Calculated properties

PtSi2Ti (space group Pmn21), point defect Ge_Si (site 1 of 2), doped with 25% germanium / PBE / density of states within about 0.4 eV of the Fermi energy: 0.440 states/eV per atom
VS2 (space group P-3m1), sheet, 1 layer / PBE / density of states within about 0.2 eV of the Fermi energy: 0.778 states/eV per atom